Simulation summary

A bromine dopant on an oxygen site (BrO) in monoclinic HfO₂ in P2₁/c (O site (3 × Hf, 2.04–2.14 Å), q = +3) was studied in r²SCAN (remark: such values missed their lab check), where its initial-state O 1s core-level binding-energy shift relative to the perfect crystal (single atom 2.3 Å from the defect center, lower value of the 2 inequivalent sites at that distance) equals 2.03 eV, its initial-state O 1s core-level binding energy shift relative to the pristine crystal for an atom 2.3 Å from the defect center (higher value of 2 inequivalent site types at that distance) equals 2.12 eV, its initial-state O 1s core-level shift (CLS) in binding energy vs. pristine bulk, mean over 2 atoms 2.7 Å from the defect centre equals 0.95 eV, its O 1s XPS binding energy shift from the pristine host (initial-state approximation, one atom 2.8 Å away from the defect center) equals 0.60 eV, its initial-state O 1s core-level binding-energy shift relative to the perfect crystal (single atom 2.9 Å from the defect center, lower value of the 2 inequivalent sites at that distance) equals 0.66 eV and its initial-state O 1s core-level binding energy shift relative to the pristine crystal for an atom 2.9 Å from the defect center (higher value of 2 inequivalent site types at that distance) equals 0.79 eV.
the gas-phase reaction SiF3(NEt2) → SiF3(NHEt) + C2H4 was studied in ωB97M(2)//PBE0-D3(BJ) (remark: not checked against measurements), where its reaction enthalpy change, ΔH_rxn (298 K) equals 75.5 kJ/mol.
Within r²SCAN-D4//ωB97X-D3(BJ), the CH₂ + S⁻ channel of DEA to gaseous H₂CS (remark: not checked against measurements) is found to have a 0 K thermochemical threshold energy of 3.20 eV.
Within harmonic transition-state theory on optB88-vdW//rev-vdW-DF2, the H-transfer step from adsorbed CH₃C(C)O to the Ru(101̄5) surface, CH₃C(C)O* → CH₂C(C)O* + H* (remark: the same calculation in rev-vdW-DF2 missed its lab check on barriers) is found to have a log10 k_fwd (s⁻¹) at 200 °C of 9.4, a log10 k_fwd (s⁻¹) at 300 °C of 9.9, a log10 k_fwd (s⁻¹) at 400 °C of 10.3 and a log10 of the reverse rate coefficient in s⁻¹ per surface site at 300 °C, for unit coverages of the reacting species of 6.7.
Iron at an interstitial site (Feᵢ) in zinc-blende SiGe (an ordered alloy, charge +1, spin 3/2, about C3v symmetry, nucleus: Ge with 4 Si at 2.40 to 2.47 Å and 1 Fe at 2.78 Å, 2.78 Å from the atom with the most spin, mean of 3 alike) was studied in r²SCAN on HSE06 geometries (remark: the isotropic part lacks core polarization), where its isotropic ⁷³Ge hyperfine constant equals -3.63 MHz and its ⁷³Ge anisotropic hf coupling A_aniso (A∥ = A_iso + 2A_aniso) equals -0.59 MHz.
A free-standing [21̄1̄0] nanowire (d = 0.75 nm) of N1 Ta1 in P6̄m2 (Ta₆N₆ per period, 12 atoms in total) was studied in r²SCAN (remark: magnetic here, unlike the bulk, perhaps spuriously), where its average relaxation-induced bond strain with respect to the ideal as-cut geometry equals -3.7 % and its greatest width of the nanowire between atomic centres equals 6.1 Å.
Within r²SCAN with HSE06 band edges, arsenic at an interstitial site (Asᵢ) in hawleyite (CdS) (remark: a lower state may be missing; the guest may have taken a host atom's site; a further charge may be stable) is found to have a highest stable defect charge state of 3 e and a minimum stable charge state of -1 e.
a free-standing (-111) film of 5 cation layers cut from monoclinic (P21/c) ZrO2 (with 2 H2O taken up on each face per 44 Å² cell) was studied in PBEsol on r²SCAN+rVV10 geometries (remark: the same calculation in r2SCAN+rVV10 missed its lab check), where its surface energy (mean of both faces, relative to the crystal and free H2O at 0 K) equals 0.17 J/m² and its binding energy per adsorbed H₂O relative to the pristine film (negative for favorable binding) equals -1.266 eV.
A strontium dopant on a silicon site (SrSi) in 4H-SiC (substitutional site 2a, coordination number 4 with C ligands, mean bond length at the site 1.88 Å) was studied in r²SCAN with HSE06 band edges, where its ZPL position for electron capture by a center of charge 0 equals 1.70 eV, its Franck-Condon shift d_FC for capture of an electron by a center of charge 0 equals 0.33 eV, its average phonon energy for electron capture in charge state 0 equals 71 meV, its lower bound on the Huang–Rhys factor S for electron capture in charge state 0 equals 4.7, its classical barrier for electron capture by multiphonon emission at a center of charge 0 equals 1.43 eV and its spectral width of the emission at room temperature (e⁻ capture, initial q = 0) equals 0.38 eV.
the reaction HF + GeF₃(OSiH₃) → SiH₃(OH) + GeF₄ in aqueous solution (1 mol dm⁻³ in pure water, undissociated forms, no explicit solvent) was studied in LC-ωPBE-D3(BJ)/SMD//B3LYP-D4 (remark: checked against only a few measurements; the continuum hydrates HF too weakly), where its ΔG_rxn at 25 °C equals -0.4 kJ/mol.
the reaction H2O* + O* → 2 OH* on Ru/Si-terminated CsCl-type RuSi(110) was studied in rev-vdW-DF2, where its stretched O-H bond length in the TS geometry (bond breaking) equals 1.18 Å, its H–O distance in the transition state, forming bond equals 1.29 Å, its magnitude of the TS imaginary frequency with the slab atoms held fixed equals 727 cm-1, its net atomic Bader charges summed over the adsorbate in the transition state equals -1.48 e and its zero-point energy correction to the forward activation energy equals -0.09 eV.
Within rev-vdW-DF2//r²SCAN+rVV10, NH3 adsorbed on fluorinated α-Al2O3(0001), with 5.1 terminal F and 5.1 bridging F per nm² (coverage 0.73 per nm², intact) (remark: not checked against measurements; a bond of the surface opens) is found to have an E_slab+ads − E_slab − E_ads,free of -1.55 eV.
Within HSE06 on r²SCAN geometries, an In atom (neighbours O at 2.10, 2.16, 2.20 and 2.32 Å; nearest metal Ga at 3.02 Å; 2.14 Å from the defect) with the most spin in its sphere at an O vacancy (charge +1; the missing O was bonded to 1 In, 1 Ga and 1 Zn; nearest metals Ga at 1.7 Å, Zn at 2.0 Å, In at 2.1 Å, In at 3.2 Å and Zn at 3.5 Å) in a-InGaZnO (In:Ga:Zn = 2:3:1) (remark: not checked against measurements; a learned potential made the glass; this method's Ga and In couplings were 30 to 70% too small in two measured radicals; the isotropic part lacks core polarization; this form is never the stable one in HSE06) is found to have a ¹¹⁵In hyperfine tensor average (A_xx + A_yy + A_zz)/3 of 5731 MHz, a ¹¹⁵In HFCC (smallest-magnitude principal component) of 5626 MHz, a ¹¹⁵In hyperfine coupling tensor principal component (intermediate in magnitude) of 5628 MHz and an A_max(¹¹⁵In) (hyperfine principal value of largest magnitude) of 5938 MHz.
Within PBE0-D3(BJ), gaseous W(iBu)F5 is found to have a W-C bond distance, center to ligand of 2.106 Å, a W-F bond distance, center to ligand of 1.844 Å, an IAO net atomic charge on the central tungsten atom of 2.31 e and a q_Bader(W), central atom of 3.23 e.
single Sr atom on freestanding pristine monolayer 1H-WS₂ was studied in HSE06+rVV10 on r²SCAN+rVV10 geometries (remark: not checked against measurements; assumes that the spin changes freely), where its penetration barrier through the sheet from the landing site equals 8.83 eV.
the gas-phase dissociative electron attachment e⁻ + SiMe2(NEt2) → SiMe2⁻ + NEt2 was studied in ωB97M-V//ωB97X-D3(BJ) (remark: not checked against measurements), where its 0 K thermochemical threshold energy equals 2.41 eV.